Compound	Symmetry	System	Method	Remark	Result
CaF2-type NiSi₂	-	Ni-site Ta, 1 in 8	r2SCAN+rVV10	-	electronic DOS in a window of about ±0.4 eV centered on the Fermi energy 0.337 states/eV per atom
La₃Pt₂Si₄	C2/m	neutral Pt-on-Si antisite defect (next to 2 Pt and 1 Si), 27-atom cell	r²SCAN	-	electronic DOS in a window of about ±0.4 eV centered on the Fermi energy 0.540 states/eV per atom
InGaPSb	P3m1	In-site Sn, 11.1% Sn	DFT-LDA	-	electronic DOS in a window of about ±0.4 eV centered on the Fermi energy 0.215 states/eV per atom
MgSc₂Sn₂	P4/mbm	-	HSE	-	electronic DOS in a window of about ±0.4 eV centered on the Fermi energy 0.328 states/eV per atom
HfTiZr2O2	Pm	-	LDA (VWN)	-	electronic DOS in a window of about ±0.4 eV centered on the Fermi energy 0.406 states/eV per atom
Ru₂Zn₁₁In	P1	close pair	optB88-vdW	-	electronic DOS in a window of about ±0.4 eV centered on the Fermi energy 0.377 states/eV per atom
Y6C2NTe3	C2/m	-	SOGGA	-	electronic DOS in a window of about ±0.4 eV centered on the Fermi energy 0.262 states/eV per atom
PtNi₂Si₃	R3m	-	DFT-LDA	-	electronic DOS in a window of about ±0.4 eV centered on the Fermi energy 0.413 states/eV per atom
Ir₃Si	I4/mcm	-	r²SCAN	-	electronic DOS in a window of about ±0.4 eV centered on the Fermi energy 0.540 states/eV per atom
Ta₃Nb₅N₈	P6̄m2	-	LAK	-	electronic DOS in a window of about ±0.4 eV centered on the Fermi energy 0.171 states/eV per atom
Ba3Cu4P4	P-3m1	-	DFT-LDA	-	electronic DOS in a window of about ±0.4 eV centered on the Fermi energy 0.437 states/eV per atom
La₈Sn₅P	I4̄	neutral Sn self-interstitial, 28-atom cell	MS1	-	electronic DOS in a window of about ±0.4 eV centered on the Fermi energy 0.729 states/eV per atom
BaCo₂Ga₉	P6/mmm	neutral Xe interstitial, 24-atom cell	GGA-PBEsol	-	electronic DOS in a window of about ±0.4 eV centered on the Fermi energy 0.328 states/eV per atom
Rh₂Al₃	P3̄m1	neutral Rh self-interstitial, 30-atom cell	r2SCAN+SOC	-	electronic DOS in a window of about ±0.4 eV centered on the Fermi energy 0.371 states/eV per atom
K2LaRuO6	Fm-3m	-	r²SCAN	-	electronic DOS in a window of about ±0.4 eV centered on the Fermi energy 0.489 states/eV per atom
Nb₃Ru₅B₂	P4/mbm	B-site P, 1 in 8	r²SCAN	-	electronic DOS in a window of about ±0.4 eV centered on the Fermi energy 0.410 states/eV per atom
Ag₅CuAl₄	Pm	neutral Ag-on-Al antisite defect (site 4 of 4), 40-atom cell	r²SCAN	-	electronic DOS in a window of about ±0.4 eV centered on the Fermi energy 0.246 states/eV per atom
Zr₅FeSb₃	P6₃/mcm	Fe-site Co, 1 in 4	r²SCAN	-	electronic DOS in a window of about ±0.4 eV centered on the Fermi energy 0.604 states/eV per atom; degree of spin polarisation around EF 2.54 %; maximum local spin moment 2.423 μB
Pd₄Mn₅PtNi₄	Amm2	-	r²SCAN	not the ground state	electronic DOS in a window of about ±0.4 eV centered on the Fermi energy 0.683 states/eV per atom; degree of spin polarisation around EF -56.86 %; maximum local spin moment 4.243 μB; energy of mixing ΔE_mix (reference states: Pd₂Pt₃Ni₂ and Pd₂Mn₃Ni₂, both in space group I4mm) -133.4 meV per atom
In₅GaP₂Sb₄	P1	In-site Sn (site 3 of 5), 1 in 10	r2SCAN+SOC	-	electronic DOS in a window of about ±0.4 eV centered on the Fermi energy 0.165 states/eV per atom
Sr₂Pd₄GeAs₃	P4̄m2	-	HISS	-	electronic DOS in a window of about ±0.4 eV centered on the Fermi energy 0.394 states/eV per atom
TaPd2	Immm	-	TM	-	electronic DOS in a window of about ±0.4 eV centered on the Fermi energy 0.592 states/eV per atom
C40 TaSi2	P6422	La substituting for Ta, 1 in 18	SG4	-	electronic DOS in a window of about ±0.4 eV centered on the Fermi energy 0.298 states/eV per atom
Ti₂PdSi₂	P4/mbm	-	WC	-	electronic DOS in a window of about ±0.4 eV centered on the Fermi energy 0.594 states/eV per atom